HSE06+D3 predicts that tin monosulfide (SnS) [Pnma, orthorhombic] has an enthalpy of formation of -0.5 eV atom⁻¹. In experiments on SnS (Pnma), the formation enthalpy is -100 kJ/mol (298 K).